PBE+D4 predicts that a two-dimensional crystal of AlN2P (-0.8% biaxial strain in its plane) has an IP of 6.0 eV.
PBEsol gives AgO6Si2Y in P4/mmm (at 4 GPa) an a-axis length of 3.554 Å, a cell parameter along the c axis of 7.210 Å, a volumetric mass density of 6.363 g/cm3, a mean nearest-neighbour distance of 1.918 Å and a mean bond length between the Ag site and its 12 nearest neighbours of 2.594 Å.
SevenNet-l3i5 (machine-learned potential) gives AlPbY in Cmcm (remark: doubtful: it relaxed to a cell whose proportions differ from the given one's by over 8%) a K_0 of 63 GPa.
PBE+U predicts that Cr2Mn2O9Ta2 in C2/c has a total magnetic moment per atom of 1.2 μB per atom.
rVV10 gives BiSbSe4Sn in R3m (remark: doubtful: the gap is so narrow that the bands may be crossed or inverted) a theoretical E_g^dir of 0.104 eV.
PBEsol gives AsNb5P5Ta in Cm (+1.5% biaxial strain in the (010) plane) a V/N of 16 Å3/atom.
LAK gives N2PbV in R-3m (remark: doubtful) a density of electronic states g(E) within roughly 0.2 eV on either side of the Fermi level of 0.286 states/eV per atom.
r²SCAN predicts that a two-dimensional crystal of Se6SnTaTi has a heat of formation of -0.8 eV atom⁻¹.
PBE gives Ge2PbSiTe5 in Cm a mean distance between the Te site and its first-shell neighbors of 2.708 Å.
SevenNet-l3i5 (machine-learned potential) gives Al4CuIrRu2 in Pmmm (+1.5% biaxial strain in the (100) plane) a strain energy of 4.814 meV/atom and a mean in-plane stress σ_∥ (positive = tensile) of 3.782 GPa.
PBE gives Cu3Ni3Sn2 in Pmm2 (-0.5% biaxial strain in the (001) plane) a longest Cu–neighbour distance in the first coordination sphere of 2.916 Å.
PBEsol predicts that GaP (gallium monophosphide) (on the lattice of InP) has a K_0 of 26 GPa. In the lab, unstrained GaP (cubic, F-43m) shows a bulk modulus of 89 GPa.
PBE gives Al2BaHfO6 in R32 (at 4.5 GPa) a theoretical E_g^dir of 3.236 eV.
PBEsol predicts that CSiVZr in R3m (on the lattice of ZrTaCSi) has a density of electronic states g(E) within roughly 0.2 eV on either side of the Fermi level of 0.731 states/eV per atom, a ⟨v_F⟩ of 2.796 10⁵ m/s, an electron spin polarization in an energy window around E_F of -4.93 % and a largest atomic spin magnetic moment of 0.321 μ_B.
PBE0@PBE gives OSr2Te in R-3m a theoretical E_g^dir of 2.477 eV.
MACE-MPA-0 (machine-learned potential) gives ordered Ge0.5Si0.5ZrO4 in Imm2 a V/N of 11 Å3/atom.
PBE gives NbV3Ni2B in Fd-3m a total magnetic moment per atom of 0.3 μB per atom.
PBEsol predicts that KNbO3 (potassium metaniobate) in Amm2 (+1% biaxial strain in the (100) plane) has a strain energy of 1.429 meV/atom and a mean in-plane stress σ_∥ (positive = tensile) of 1.970 GPa.
rigid-ion Morse (force field) gives SnSiO4 in Cmmm (+1% biaxial strain in the (001) plane) a lowest zone-centre optic mode frequency (negative when imaginary) of -209.9 cm⁻¹.
LAK gives Lu2TaNbO8 in C2 a m_e* of 3.07 m_e.
r²SCAN predicts that PbSrTa2O6 in P4/mmm (+1.5% biaxial strain in the (110) plane) has a V/N of 13 Å3/atom.
WC predicts that AsMnPV in P3m1 has a theoretical electronic band gap of 0.0 eV.
PBEsol predicts that Ag2Au3Sn in C2/m (on the lattice of Au3In2Sn) (remark: doubtful) has a density of electronic states g(E) within roughly 0.2 eV on either side of the Fermi level of 0.302 states/eV per atom.
PBEsol predicts that ordered PbSe0.875Te0.125 in C2/m has a heat of formation of -0.5 eV atom⁻¹.